Computed values

compound & system & functional & remark & electron affinity (from the bulk band edge, mean of both faces) [eV] \\
\hline
slab model of the orthorhombic Pca21 ZrO₂ (110) surface (free-standing, 8 cation layers) & polar axis: c, supercell: 1x2, adsorbates: none & r²SCAN+rVV10 & not checked against measurements; the k-mesh can miss a band edge & 1.72 \\